Mo3Co3Al2 [R32]
functional: PET-OMat-S (machine-learned potential)
lowest optical phonon frequency at Γ (imaginary shown as negative): 57.72 cm^-1

Ti2W2Ru [I4/mmm]
functional: PBEsol
lowest optical phonon frequency at Γ (imaginary shown as negative): 114.5 cm^-1

orthorhombic Ba2HfTiRh2As4 [C222, orthorhombic], keeping the Ba2HfTiRh2P4 lattice
functional: r2SCAN
lowest optical phonon frequency at Γ (imaginary shown as negative): 76.32 cm^-1

Mn [R-3m], +1% biaxial strain in the (0001) plane
functional: PBEsol
lowest optical phonon frequency at Γ (imaginary shown as negative): 123.4 cm^-1

trigonal RbCaSbCl6 [P312, trigonal]
functional: HSE06
lowest optical phonon frequency at Γ (imaginary shown as negative): 34.74 cm^-1

trigonal BiTeF [P3m1, trigonal], [11-20] axis strained by +1.6%, remaining dimensions unchanged
functional: SevenNet-0+D3(BJ) (machine-learned potential)
remark: doubtful: it relaxed to a cell whose proportions differ from the given one's by over 8%
lowest optical phonon frequency at Γ (imaginary shown as negative): 74.97 cm^-1

Cd2Sn2As2BiSb [C2]
functional: SevenNet-l3i5+D3(BJ) (machine-learned potential)
lowest optical phonon frequency at Γ (imaginary shown as negative): 29.51 cm^-1

Ba2AgP [R-3m]
functional: PBEsol
lowest optical phonon frequency at Γ (imaginary shown as negative): 57.54 cm^-1

GeBi4STe6 [P-3m1]
functional: rVV10
lowest optical phonon frequency at Γ (imaginary shown as negative): 14.91 cm^-1

SrCa2LaRu [P4/mmm]
functional: PET-OMat-S (machine-learned potential)
lowest optical phonon frequency at Γ (imaginary shown as negative): -76.83 cm^-1

orthorhombic SnCSi [Imm2, orthorhombic]
functional: SevenNet-l3i5 (machine-learned potential)
lowest optical phonon frequency at Γ (imaginary shown as negative): 90.58 cm^-1

trigonal ZrSnSe2Te2 [P3m1, trigonal], keeping the ZrTiSe2Te2 lattice
functional: rVV10
lowest optical phonon frequency at Γ (imaginary shown as negative): 24.53 cm^-1